First-principles data

With r2SCAN, we obtain for wurtzite-stannite Cu2HgSiSe4 a Frohlich mass (hole) of 0.55 m_e and a Frohlich mass (electron) of 0.074 m_e.

Calculations on CoAs2 (P21/c) with r2SCAN (remark: By 300 K the gap moves by over half of itself, which is too much for a theory of second order) yield a Frohlich mass (hole) of 0.49 m_e and a Frohlich mass (electron) of 1.1 m_e.